* aluminum antimonide [#194], (10-10) surface: r²SCAN+rVV10 workfunction 4.56 eV; vs experimental value: AlSb (zincblende, F-43m): work function 4.86 eV
* CaO4Pd3 [#223], (2 1 1) surface: r²SCAN workfunction 4.87 eV
* Mn3Pd7 [#12], (0 1 0) surface: r²SCAN workfunction 4.57 eV
* HfScSi2 [#38], (1 1 0) surface: r²SCAN workfunction 4.10 eV
* Pd5Te6 [#12], (0 2 1) surface: r²SCAN+rVV10 workfunction 4.73 eV
* LiTi3O6 [C2/c], (111) surface: r²SCAN workfunction 3.37 eV
* PTi3 [#86], (1 0 1) surface: r²SCAN workfunction 3.70 eV
* Co3Fe4 [#166], (11-20) surface: r²SCAN workfunction 4.88 eV